DFT results

SnGeO3 (space group R-3) | r²SCAN+rVV10 | ρ: 5.44 g/cc | signed distance to the hull of all other phases (positive above): 22 meV atom⁻¹ | atomisation energy per atom: 4.94 eV per atom
Ag8MnGa7O8SeS7 (space group P1) | DFT (r2SCAN) | ρ: 5.12 g/cc | signed distance to the hull of all other phases (positive above): 120 meV atom⁻¹ | atomisation energy per atom: 3.87 eV per atom
MnRh2ZnSb (space group P4/nmm) | DFT (r2SCAN) | ρ: 9.06 g/cc | atomisation energy per atom: 4.09 eV per atom | DOS at the Fermi level: 0.371 per eV per atom
LaIr6GeAs3 (space group P-6m2) | DFT (r2SCAN) | ρ: 14.87 g/cc | signed distance to the hull of all other phases (positive above): 121 meV atom⁻¹ | atomisation energy per atom: 5.82 eV per atom | DOS at the Fermi level: 0.51 per eV per atom
BaSc31Se32 (space group P4/mmm, no. 123) | DFT (r2SCAN) | ρ: 5.06 g/cc | signed distance to the hull of all other phases (positive above): 61 meV atom⁻¹ | atomisation energy per atom: 5.04 eV per atom | DOS at the Fermi level: 0.60 per eV per atom
Fe2Mn5 (space group C2/c, no. 15) | DFT (r2SCAN) | ρ: 6.88 g/cc | signed distance to the hull of all other phases (positive above): 81 meV atom⁻¹ | atomisation energy per atom: 3.56 eV per atom | DOS at the Fermi level: 0.54 per eV per atom
Ba4CaH12Mg (space group P-3m1, no. 164) | PBE0 | ρ: 3.84 g/cc | signed distance to the hull of all other phases (positive above): 33 meV atom⁻¹
LiO6ScTi2 (space group R3, no. 146) | DFT (r2SCAN) | ρ: 3.84 g/cc | signed distance to the hull of all other phases (positive above): -6 meV atom⁻¹ | atomisation energy per atom: 6.53 eV per atom
LiB7As2P6 (space group P-42m) | DFT (PBEsol) | ρ: 3.36 g/cc | signed distance to the hull of all other phases (positive above): 41 meV atom⁻¹
PbCu2HgTe4 (space group I-42m) | r²SCAN+rVV10 | ρ: 7.10 g/cc | signed distance to the hull of all other phases (positive above): 78 meV atom⁻¹ | atomisation energy per atom: 2.88 eV per atom | DOS at the Fermi level: 0.22 per eV per atom
PdAu2Se (space group Cmcm) | DFT (r2SCAN) | ρ: 13.01 g/cc | atomisation energy per atom: 3.37 eV per atom | DOS at the Fermi level: 0.334 per eV per atom
GeO32W8Y7 (space group P1, no. 1) | r²SCAN+U | ρ: 7.43 g/cc | signed distance to the hull of all other phases (positive above): 99 meV atom⁻¹
LaO2TeTm (space group I4mm, no. 107) | DFT (r2SCAN) | ρ: 7.66 g/cc
Ga7As3O18 (space group P-1) | r²SCAN+rVV10 | ρ: 6.20 g/cc | atomisation energy per atom: 4.73 eV per atom
Ca2CoGe5La4 (space group P2_1/m, no. 11) | DFT (r2SCAN) | ρ: 5.62 g/cc | signed distance to the hull of all other phases (positive above): 142 meV atom⁻¹ | atomisation energy per atom: 4.37 eV per atom | DOS at the Fermi level: 0.55 per eV per atom
AgAs4InSi2 (space group I-4, no. 82) | r²SCAN+rVV10 | ρ: 5.16 g/cc | signed distance to the hull of all other phases (positive above): 36 meV atom⁻¹ | atomisation energy per atom: 3.58 eV per atom